| Crystal | Symmetry | Method | Mean electron mass [electron masses] |
|---|---|---|---|
| AgCl₆Cs₂Pu | Fm3̄m | r2SCAN+rVV10 | 7.30 |
| Cl₇CsHg₃ | C2/m | r2SCAN+rVV10 | 0.52 |
| C₁₃H₁₂Br₂N₄OZn | P1̄ | r2SCAN+rVV10 | 5.30 |
| MgSe₄SnZn | I4̄ | r2SCAN+rVV10 | 0.23 |
| RhSi3P3 | P1 | DFT-r2SCAN | 0.40 |
| Al₂O₁₂Se₃ | R3̄ | DFT-r2SCAN | 0.63 |
| Cd₅Cl₁₂Sr | C2/m | r2SCAN+rVV10 | 0.43 |
| Ag₂GeS₂Se₂Sr | C2 | DFT-r2SCAN | 0.26 |
| EuO₈PoV₂ | I4̄m2 | DFT-r2SCAN | 3.60 |
| AuH₃Rb₂ | C2/c | DFT-r2SCAN | 0.50 |
| Al₂Bi₃Rb₃ | Cmcm | r2SCAN+rVV10 | 0.57 |
| LiPaPbS₄ | Imma | r2SCAN+rVV10 | 7.10 |
| tetragonal tungsten bronze CeK₂Nb₅O₁₅ | - | r2SCAN+U | 1.10 |
| GdRb₂S₄Y | P3̄m1 | r2SCAN+rVV10 | 0.66 |
| C₁₉H₁₅NO₂S | P1̄ | r2SCAN+rVV10 | 11.00 |
| NdSBr | P21/c | r2SCAN+rVV10 | 1.00 |
| C₁₅H₁₂FN₃O₂ | P1̄ | r2SCAN+rVV10 | 5.30 |
| hematite (Fe₂O₃) | - | r2SCAN+U | 7.70 |
| Cs₂F₆NaPr | Fm3̄m | DFT-r2SCAN | 0.47 |
| Be₂Br₆Mg | C2/c | r2SCAN+rVV10 | 0.39 |
| Cs2SnBrCl3 | I4mm | r2SCAN+rVV10 | 0.35 |
| CuLa₂S₅Sb | Cmc2₁ | DFT-r2SCAN | 0.65 |
| Mg(ClO₄)₂·2H₂O | C2/m | r2SCAN+rVV10 | 0.58 |
| Br₆CaCs₂Mn | P3̄m1 | r2SCAN+U+rVV10 | 11.00 |
| LiBeBO3 | P-1 | DFT-r2SCAN | 0.64 |
| Ba₂BiSbZn | Cmc2₁ | r2SCAN+rVV10 | 0.16 |
| ClCsK₂O | P4/mmm | r2SCAN+rVV10 | 0.45 |
| Br₆CeNp | C2/m | r2SCAN+rVV10 | 10.00 |
| C₁₂H₆CdF₂N₂O₄ | C2/c | r2SCAN+rVV10 | 2.90 |
| NaCuUS3 | Cmcm | DFT-r2SCAN | 2.70 |
| Ca₂InO₆Os | P2₁/c | DFT-r2SCAN | 1.60 |
| Br₄Cs₂Mn | Pnma | r2SCAN+U+rVV10 | 0.48 |